| Formula | Symmetry | Case | Theory | Result |
|---|---|---|---|---|
| CaTiO2 | #194 | temperature: 300 | HSE06 | HSE06 BTE lattice thermal conductivity κL in the best-conducting direction at 300 K 25.37 W/mK; HSE06-BTE average κ_lat at 300 K with no isotope scattering 26.03 W/mK; four-phonon scattering rate normalized to the total rate for heat-carrying phonons at 300 K (BTE at the HSE06 level) 2.9 %; phonon MFP at 50% of cumulative κL at 300 K from the HSE06 Boltzmann transport equation 31.0 nm; κph(300 K) along a from HSE06 Boltzmann transport calculations 24.48 W/mK; lattice thermal conductivity κb at 300 K from HSE06 BTE calculations 24.48 W/mK |
| TiRu3O8 | #71 | - | r2SCAN+DMFT at 600 K | resistivity change with the assumed scattering rate scaled by 0.1 17 %; κel (DMFT, PM phase, T = 600 K) 5.1 W/mK |